Simulation summary

Calculations on Ti4N (Pm-3m) with LDA yield a DOS near EF (about ±0.4 eV) of 1.019 states/eV per atom.

With HSE06, we obtain for Sc2NiAl8 (P4/mmm) a DOS near EF (about ±0.4 eV) of 0.253 states/eV per atom, a modulus of rigidity (Hill average) of 77.01 GPa, a Young's modulus (Voigt–Reuss–Hill average) of 183.5 GPa, an elastic stiffness coefficient c11 of 212.5 GPa, an elastic stiffness coefficient c12 of 35.16 GPa and an elastic stiffness coefficient c13 of 45.83 GPa.